Simulation summary

Compound	Space group	Theory	Remark	Energy of mixing from Mg2Zn3S5 and Mg2Cd3S5 in the Imm2 structure [meV/atom]
CdZn2Mg2S5	Cm, no. 8	HSE	doubtful: it includes the strain energy of another functional's geometry	3.977